N12-SX predicts that ordered HfTe0.5Se0.5 (Pc) (remark: doubtful: it includes the strain energy of another functional's geometry) has a mixing energy relative to HfSe and HfTe in the I41md structure of 70.27 meV per atom.